rev-vdW-DF2 gives La12Cu5AlSi3Se9S19 in P1, No. 1 a formation energy of -1.63 eV/atom.

r2SCAN+rVV10 gives Ga2SnO3 in P2/m, No. 10 a formation energy of -1.74 eV/atom.